bare Cu(111) surface, C atom (bonded to 4 C) of intact adsorbed tBuCOOH, coverage 1.14 per nm² by r2SCAN+rVV10 → shortest C–C bond length 1.51 angstrom, largest bond length d(C–C) 1.54 angstrom, height z (z = 0 at the top heavy atom of the adsorbate-free surface) 4.1 angstrom
SiO2(101) (α-cristobalite, single SiOH: 4.9 nm⁻²), C atom (in a molecule with no bond to the surface; bonded to 4 C; one of 2 alike) of intact adsorbed 2,2,6,6-tetramethyl-3,5-heptanedione (enol), coverage 0.61 per nm² by r2SCAN+rVV10 → shortest C–C bond length 1.52 angstrom, largest bond length d(C–C) 1.54 angstrom, height z (z = 0 at the top heavy atom of the adsorbate-free surface) 2.3 angstrom
bare W(110), C atom (bonded to 3 C and Ru; one of 2 alike) of intact adsorbed tricarbonyl(2,3-dimethylbutadiene)ruthenium, coverage 0.88 per nm² by r2SCAN+rVV10 (remark: at best metastable, as a reacted form is lower) → shortest C–C bond length 1.42 angstrom, largest bond length d(C–C) 1.50 angstrom, internuclear distance of the carbon-ruthenium bond 2.22 angstrom, height z (z = 0 at the top heavy atom of the adsorbate-free surface) 4.3 angstrom
clean C54-TiSi2(001), C atom (bonded to 3 C, and to Ti of the surface) of intact adsorbed Pt(MeCp)Me3, coverage 0.64 per nm² by r2SCAN+rVV10 (remark: the thin slab distorts; the surface is metastable, as it has a lower form; partly dissociated, with a bond stretched by over 18%; at best metastable, as a reacted form is lower) → shortest C–C bond length 1.40 angstrom, largest bond length d(C–C) 1.49 angstrom, d(C–Ti_surf) 2.52 angstrom, height z (z = 0 at the top heavy atom of the adsorbate-free surface) 2.6 angstrom
amorphous HfO2 with 6.7 OH per nm², C atom (bonded to 2 C and N) of intact adsorbed aniline, coverage 0.84 per nm² by r2SCAN+rVV10 (remark: one small patch, and a learned potential made the glass) → shortest C–C bond length 1.39 angstrom, largest bond length d(C–C) 1.40 angstrom, internuclear distance of the carbon-nitrogen bond 1.42 angstrom, height z (z = 0 at the top heavy atom of the adsorbate-free surface) -0.5 angstrom
clean TiN(100) slab, C atom (bonded to 2 C and N) of intact adsorbed aniline, coverage 0.86 per nm² by r2SCAN+rVV10 → shortest C–C bond length 1.39 angstrom, largest bond length d(C–C) 1.40 angstrom, internuclear distance of the carbon-nitrogen bond 1.41 angstrom, height z (z = 0 at the top heavy atom of the adsorbate-free surface) 2.7 angstrom
bare Ru(0001) surface, C atom (bonded to 2 C, and to 3 Ru of the surface; one of 2 alike) of intact adsorbed 3-hexyne, coverage 0.99 per nm² by r2SCAN+rVV10 → shortest C–C bond length 1.42 angstrom, largest bond length d(C–C) 1.52 angstrom, d_min(C_ads–Ru_surf) 2.17 angstrom, longest C–Ru(surf) bond length 2.25 angstrom, height z (z = 0 at the top heavy atom of the adsorbate-free surface) 1.6 angstrom
Si(100)-p(2×2) (clean, buckled dimers), C atom (bonded to 2 C and O) of intact adsorbed acetylacetone (enol), coverage 0.85 per nm² by r2SCAN+rVV10 (remark: at best metastable, as a reacted form is lower) → shortest C–C bond length 1.34 angstrom, largest bond length d(C–C) 1.49 angstrom, internuclear distance of the carbon-oxygen bond 1.38 angstrom, height z (z = 0 at the top heavy atom of the adsorbate-free surface) 2.2 angstrom
gaseous bis(ethylcyclopentadienyl)ruthenium (Ru(EtCp)2), C atom (bonded to 3 C and Ru; one of 2 alike), isolated molecule by r2SCAN+rVV10 → shortest C–C bond length 1.43 angstrom, largest bond length d(C–C) 1.50 angstrom, internuclear distance of the carbon-ruthenium bond 2.19 angstrom
clean RuAl(110) slab, C atom (bonded to 2 C and 2 Co) of intact adsorbed dicobalt hexacarbonyl tert-butylacetylene, coverage 1.00 per nm² by r2SCAN+rVV10 (remark: at best metastable, as a reacted form is lower) → shortest C–C bond length 1.33 angstrom, largest bond length d(C–C) 1.52 angstrom, minimum C–Co bond length 1.97 angstrom, max. C-Co bond distance 2.05 angstrom, height z (z = 0 at the top heavy atom of the adsorbate-free surface) 3.9 angstrom
bare amorphous InGaZnO4 substrate, C atom (bonded to 3 C and Pt) of intact adsorbed Pt(MeCp)Me3, coverage 0.86 per nm² by r2SCAN+rVV10 (remark: one small patch, and a learned potential made the glass) → shortest C–C bond length 1.41 angstrom, largest bond length d(C–C) 1.49 angstrom, internuclear distance of the carbon-platinum bond 2.37 angstrom, height z (z = 0 at the top heavy atom of the adsorbate-free surface) 0.9 angstrom
Ir(111) slab with a p(2×2) array of O adatoms in threefold fcc positions (¼ monolayer), C atom (bonded to 2 C and N, and to Ir of the surface) of intact adsorbed aniline, coverage 0.98 per nm² by r2SCAN+rVV10 (remark: a bond of the surface opens) → shortest C–C bond length 1.41 angstrom, largest bond length d(C–C) 1.47 angstrom, internuclear distance of the carbon-nitrogen bond 1.44 angstrom, d(C–Ir_surf) 2.24 angstrom, height z (z = 0 at the top heavy atom of the adsorbate-free surface) 0.9 angstrom